## Li4Cd2SiGeO8 (space group C2)
revTPSS results
remark: doubtful: it includes the strain energy of another functional's geometry
energy of mixing from Li2CdGeO4 and Li2CdSiO4 in the C2221 structure: 1.064 meV/atom